Computed values

the aqueous reaction H9FN6Si4 (SMILES F[Si]12N[SiH]3N[SiH](N[SiH](N3)N1)N2) + H3PO4 → H12FN6O4PSi4 (SMILES N[SiH]1N[SiH]2N[SiH](N1)N[Si](F)(OP(=O)(O)O)N2) (1 mol dm⁻³ in pure water, undissociated forms, no explicit solvent) was studied in PBE0-D3(BJ)/SMD//B3LYP-D4 (remark: checked against only a few measurements), where its Gibbs free energy change for the reaction at 25 °C equals -142.2 kJ mol⁻¹.

the HF + GeHF(GeH3)2 reaction yielding GeF2(GeH3)2 + H2 in water (1 mol dm⁻³ in pure water, undissociated forms, no explicit solvent) was studied in LC-ωPBE-D3(BJ)/SMD//B3LYP-D4 (remark: checked against only a few measurements; the continuum hydrates HF too weakly), where its Gibbs free energy change for the reaction at 25 °C equals -40.5 kJ mol⁻¹.

the H2O2 + GeH(OH)2(SiH3) reaction yielding H2O + GeH(OH)2(OSiH3) in water (1 mol dm⁻³ in pure water, undissociated forms, no explicit solvent) was studied in ωB97M-V/C-PCM//B3LYP-D4 (remark: checked against only a few measurements), where its Gibbs free energy change for the reaction at 25 °C equals -454.0 kJ mol⁻¹.

the SiH2F2 + H2O reaction yielding SiHF2(OH) + H2 in water (1 mol dm⁻³ in pure water, undissociated forms, no explicit solvent) was studied in ωB97M-V/SMD//B3LYP-D4 (remark: checked against only a few measurements), where its Gibbs free energy change for the reaction at 25 °C equals -96.4 kJ mol⁻¹ and its reaction energy (electronic, no ZPE or thermal corrections) equals -83.2 kJ mol⁻¹.

the aqueous reaction H2O + In(OH)2(NHInF(OH)(H2O))(H2O) → In(OH)2(NH2)(H2O) + InF(OH)2(H2O) (undissociated molecules at 1 mol/L in pure water, no explicit solvent) was studied in PBE0-D3(BJ)/SMD//B3LYP-D4 (remark: checked against only a few measurements), where its Gibbs free energy change for the reaction at 25 °C equals 12.4 kJ mol⁻¹.

the aqueous reaction HF + SiH(OH)(GeH3)2 → SiF(OH)(GeH3)2 + H2 (undissociated molecules at 1 mol/L in pure water, no explicit solvent) was studied in PBE0-D3(BJ)/SMD//B3LYP-D4 (remark: checked against only a few measurements; the continuum hydrates HF too weakly), where its Gibbs free energy change for the reaction at 25 °C equals -98.8 kJ mol⁻¹.

the H2O2 + GeH2(OH)(SiH3) reaction yielding H2O + GeH2(OH)(OSiH3) in water (1 mol dm⁻³ in pure water, undissociated forms, no explicit solvent) was studied in DLPNO-CCSD(T)/CBS//B3LYP-D4 plus ωB97M-V/SMD solvation (remark: checked against only a few measurements), where its Gibbs free energy change for the reaction at 25 °C equals -459.1 kJ mol⁻¹.

the aqueous reaction H3PO4 + Hf(OH)3(OHf(OH)3) → P(O)(OH)2(OHf(OH)3) + Hf(OH)4 (undissociated molecules at 1 mol/L in pure water, no explicit solvent) was studied in ωB97M-V/SMD//B3LYP-D4 (remark: checked against only a few measurements), where its Gibbs free energy change for the reaction at 25 °C equals -20.6 kJ mol⁻¹ and its reaction energy (electronic, no ZPE or thermal corrections) equals -15.7 kJ mol⁻¹.

the H2O + Ge(OH)3(SGeH3) reaction yielding Ge(OH)4 + SH(GeH3) in water (1 mol dm⁻³ in pure water, undissociated forms, no explicit solvent) was studied in LC-ωPBE-D3(BJ)/SMD//B3LYP-D4 (remark: checked against only a few measurements), where its Gibbs free energy change for the reaction at 25 °C equals 4.1 kJ mol⁻¹.

the aqueous reaction HF + Zr(OH)3(OSi(OH)3) → Si(OH)4 + ZrF(OH)3 (undissociated molecules at 1 mol/L in pure water, no explicit solvent) was studied in ωB97M-V/SMD//B3LYP-D4 (remark: checked against only a few measurements; the continuum hydrates HF too weakly), where its Gibbs free energy change for the reaction at 25 °C equals -42.5 kJ mol⁻¹ and its reaction energy (electronic, no ZPE or thermal corrections) equals -33.7 kJ mol⁻¹.

Within DLPNO-CCSD(T)/CBS//B3LYP-D4 plus ωB97M-V/SMD solvation, the solution-phase reaction Sn(OH)3(OSn(OH)3) + H3PO4 = Sn(OH)3(OP(O)(OH)2) + Sn(OH)4 (as written, in water) (1 mol dm⁻³ in pure water, undissociated forms, no explicit solvent) (remark: checked against only a few measurements) is found to have a Gibbs free energy change for the reaction at 25 °C of -12.1 kJ mol⁻¹.

Within ωB97M-V/SMD//B3LYP-D4, the HF + GeH2(OH)(SnH3) reaction yielding GeH2F(OH) + SnH4 in water (1 mol dm⁻³ in pure water, undissociated forms, no explicit solvent) (remark: checked against only a few measurements; the continuum hydrates HF too weakly) is found to have a Gibbs free energy change for the reaction at 25 °C of -39.6 kJ mol⁻¹ and a reaction energy (electronic, no ZPE or thermal corrections) of -30.4 kJ mol⁻¹.

the H2O + SiHF2(OH) reaction yielding SiF2(OH)2 + H2 in water (1 mol dm⁻³ in pure water, undissociated forms, no explicit solvent) was studied in DLPNO-CCSD(T)/CBS//B3LYP-D4 plus ωB97M-V/SMD solvation (remark: checked against only a few measurements), where its Gibbs free energy change for the reaction at 25 °C equals -86.1 kJ mol⁻¹.

the Si(OH)3(NHBH2) + H2O reaction yielding BH2(NH2) + Si(OH)4 in water (1 mol dm⁻³ in pure water, undissociated forms, no explicit solvent) was studied in PBE0-D3(BJ)/SMD//B3LYP-D4 (remark: checked against only a few measurements), where its Gibbs free energy change for the reaction at 25 °C equals -55.7 kJ mol⁻¹.

Within r²SCAN-D4/SMD//B3LYP-D4, the aqueous-phase reaction between HCl and Ge(OH)3(OGe(OH)3) producing GeCl(OH)3 and Ge(OH)4 (1 mol dm⁻³ in pure water, undissociated forms, no explicit solvent) (remark: checked against only a few measurements) is found to have a Gibbs free energy change for the reaction at 25 °C of -35.3 kJ mol⁻¹.

the aqueous reaction HF + H9FN6Si4 (SMILES F[Si]12N[SiH]3N[SiH](N[SiH](N3)N1)N2) → H10F2N6Si4 (SMILES N[SiH]1N[SiH]2N[SiH](N1)N[Si](F)(F)N2) (1 mol dm⁻³ in pure water, undissociated forms, no explicit solvent) was studied in LC-ωPBE-D3(BJ)/SMD//B3LYP-D4 (remark: checked against only a few measurements; the continuum hydrates HF too weakly), where its Gibbs free energy change for the reaction at 25 °C equals -128.1 kJ mol⁻¹.

Within PBE0-D3(BJ)/SMD//B3LYP-D4, the aqueous reaction NH3 + Si(NH2)3(NHSiH3) → SiH3(NH2) + Si(NH2)4 (undissociated molecules at 1 mol/L in pure water, no explicit solvent) (remark: checked against only a few measurements) is found to have a Gibbs free energy change for the reaction at 25 °C of 12.2 kJ mol⁻¹.

Within r²SCAN-D4/SMD//B3LYP-D4, the formation of InF3(H2O) and In(OH)3(H2O) from HF and In(OH)2(OInF2(H2O))(H2O) in aqueous solution (1 mol dm⁻³ in pure water, undissociated forms, no explicit solvent) (remark: checked against only a few measurements; the continuum hydrates HF too weakly) is found to have a Gibbs free energy change for the reaction at 25 °C of 9.7 kJ mol⁻¹.

the aqueous reaction H2O2 + H16O2Si10 (SMILES O[Si]1(O)[SiH]2[SiH2][SiH]3[SiH2][SiH]([SiH2]2)[SiH2][SiH]1[SiH2]3) → H2O + H16O3Si10 (SMILES O[Si]1(O)O[SiH]2[SiH2][SiH]3[SiH2][SiH]([SiH2]2)[SiH2][SiH]1[SiH2]3) (1 mol dm⁻³ in pure water, undissociated forms, no explicit solvent) was studied in ωB97M-V/C-PCM//B3LYP-D4 (remark: checked against only a few measurements), where its Gibbs free energy change for the reaction at 25 °C equals -516.9 kJ mol⁻¹.

Within DLPNO-CCSD(T)/CBS//B3LYP-D4 plus ωB97M-V/SMD solvation, the HOCl + GeH2(GeH3)2 reaction yielding HCl + GeH2(GeH3)(OGeH3) in water (1 mol dm⁻³ in pure water, undissociated forms, no explicit solvent) (remark: checked against only a few measurements) is found to have a Gibbs free energy change for the reaction at 25 °C of -256.9 kJ mol⁻¹.

the aqueous reaction HF + H4O4Si2 (SMILES O[Si]1(O)O[SiH2]O1) → SiF(OH)2(OSiH2OH) (1 mol dm⁻³ in pure water, undissociated forms, no explicit solvent) was studied in r²SCAN-D4/SMD//B3LYP-D4 (remark: checked against only a few measurements; the continuum hydrates HF too weakly), where its Gibbs free energy change for the reaction at 25 °C equals -122.8 kJ mol⁻¹.

Within LC-ωPBE-D3(BJ)/SMD//B3LYP-D4, the aqueous reaction HF + GeH(OH)3 → H2 + GeF(OH)3 (undissociated molecules at 1 mol/L in pure water, no explicit solvent) (remark: checked against only a few measurements; the continuum hydrates HF too weakly) is found to have a Gibbs free energy change for the reaction at 25 °C of -34.2 kJ mol⁻¹.

the H2O + SiH(GeH3)2(SiH3) reaction yielding SiH(OH)(GeH3)2 + SiH4 in water (1 mol dm⁻³ in pure water, undissociated forms, no explicit solvent) was studied in ωB97M-V/SMD//B3LYP-D4 (remark: checked against only a few measurements), where its Gibbs free energy change for the reaction at 25 °C equals -63.8 kJ mol⁻¹ and its reaction energy (electronic, no ZPE or thermal corrections) equals -46.5 kJ mol⁻¹.

Within LC-ωPBE-D3(BJ)/SMD//B3LYP-D4, the H2O2 + Ge(OH)3(SiH3) reaction yielding H2O + Ge(OH)3(OSiH3) in water (1 mol dm⁻³ in pure water, undissociated forms, no explicit solvent) (remark: checked against only a few measurements) is found to have a Gibbs free energy change for the reaction at 25 °C of -441.3 kJ mol⁻¹.

the CH3C(O)OOH + SiF3(SiH3) reaction yielding CH3COOH + SiF3(OSiH3) in water (1 mol dm⁻³ in pure water, undissociated forms, no explicit solvent) was studied in DLPNO-CCSD(T)/CBS//B3LYP-D4 plus ωB97M-V/SMD solvation (remark: checked against only a few measurements), where its Gibbs free energy change for the reaction at 25 °C equals -548.6 kJ mol⁻¹.

Within r²SCAN-D4/SMD//B3LYP-D4, the H2O2 + SiH2(SiH3)2 reaction yielding SiH(OOH)(SiH3)2 + H2 in water (1 mol dm⁻³ in pure water, undissociated forms, no explicit solvent) (remark: checked against only a few measurements) is found to have a Gibbs free energy change for the reaction at 25 °C of -33.2 kJ mol⁻¹.

Within ωB97M-V/SMD//B3LYP-D4, the formation of Si(NH2)(OSiH3)2(OP(O)(OH)2) and SiH3(NH2) from Si(NH2)(OSiH3)2(NHSiH3) and H3PO4 in water (1 mol dm⁻³ in pure water, undissociated forms, no explicit solvent) (remark: checked against only a few measurements) is found to have a Gibbs free energy change for the reaction at 25 °C of -38.9 kJ mol⁻¹ and a reaction energy (electronic, no ZPE or thermal corrections) of -52.3 kJ mol⁻¹.

Within DLPNO-CCSD(T)/CBS//B3LYP-D4 plus ωB97M-V/SMD solvation, the H2O + GeH(GeH3)3 reaction yielding H2 + Ge(OH)(GeH3)3 in water (1 mol dm⁻³ in pure water, undissociated forms, no explicit solvent) (remark: checked against only a few measurements) is found to have a Gibbs free energy change for the reaction at 25 °C of 12.6 kJ mol⁻¹.

Within ωB97M-V/C-PCM//B3LYP-D4, the H2O + GeF(OH)2(OSiH3) reaction yielding SiH3(OH) + GeF(OH)3 in water (1 mol dm⁻³ in pure water, undissociated forms, no explicit solvent) (remark: checked against only a few measurements) is found to have a Gibbs free energy change for the reaction at 25 °C of -1.2 kJ mol⁻¹.

Within ωB97M-V/C-PCM//B3LYP-D4, the aqueous reaction HF + H16GeSi9 (SMILES [SiH2]1[SiH]2[SiH2][SiH]3[SiH2][SiH]1[SiH2][GeH]([SiH2]2)[SiH2]3) → H17FGeSi9 (SMILES [F][GeH]1[SiH2][SiH]2[SiH2][SiH]([SiH3])[SiH2][SiH]([SiH2]2)[SiH2]1) (1 mol dm⁻³ in pure water, undissociated forms, no explicit solvent) (remark: checked against only a few measurements) is found to have a Gibbs free energy change for the reaction at 25 °C of 12.0 kJ mol⁻¹.

the aqueous-phase reaction between HF and Si(NH2)3(N(SiH3)2) producing SiF(NH2)3 and SiH3(NHSiH3) (1 mol dm⁻³ in pure water, undissociated forms, no explicit solvent) was studied in LC-ωPBE-D3(BJ)/SMD//B3LYP-D4 (remark: checked against only a few measurements; the continuum hydrates HF too weakly), where its Gibbs free energy change for the reaction at 25 °C equals -79.3 kJ mol⁻¹.

the conversion of H3PO4 and Ge(OH)2(SiH3)2 to P(O)(OH)2(OGe(OH)2(SiH3)) and SiH4 in aqueous medium (1 mol dm⁻³ in pure water, undissociated forms, no explicit solvent) was studied in r²SCAN-D4/SMD//B3LYP-D4 (remark: checked against only a few measurements), where its Gibbs free energy change for the reaction at 25 °C equals -46.9 kJ mol⁻¹.